First-principles data

| crystal | space group | case | functional | remark | result |
|---|---|---|---|---|---|
| a-In-Ga-O (cation ratio In:Ga = 3:1) | - | In atom (bonded to 6 O; to 5 O without the defect; 2.49 Å from the defect) at two interstitial H from a split H2 (charge 0; as one H on metal and a hydroxyl; the metals nearest to either H are In at 1.9 Å, In at 2.4 Å, Ga at 2.4 Å, In at 2.5 Å and In at 2.9 Å) | LAK on r2SCAN geometries | such values missed their lab check, which had only other elements; a learned potential made the glass | ¹¹⁵In C_Q -150 MHz |
| otherwise bare InAs(110) | - | reaction CH3* + H* → CH4(g) (recombinative desorption) at two bonded surface atoms (In-CH3 and As-H), lateral cell area of 1.57 nm² | rev-vdW-DF2//r2SCAN+rVV10 | r2SCAN+rVV10 missed its lab check on barriers | activation energy barrier (Ea) 1.42 eV; backward barrier from the adsorbed products 2.11 eV |
| MoSi₂(112) surface reaction SiH₃N(CH₃)₂* → SiH₂N(CH₃)₂* + H* (tetragonal structure, Si-terminated slab, 16.9 at./nm² of preadsorbed Si) | - | lateral cell area: 1.24 nm² | r2SCAN+rVV10//rev-vdW-DF2 | the same calculation in rev-vdW-DF2 missed its lab check on clean surfaces' barriers; the layer has a lower arrangement that the search missed; the surface itself rearranges; the layer rearranges into a lower form than its reference | ETS − E(gas-phase reactant) -0.17 eV |
| ZrC | Fm-3m | In on Zr's site, rich limits set by the pure elements or spontaneous vacancies, ignoring other compounds | r²SCAN | not checked against measurements | dissolution energy of In from bulk In (Zr-rich) 4.99 eV; dissolution energy of In from bulk In (C-rich) 3.84 eV |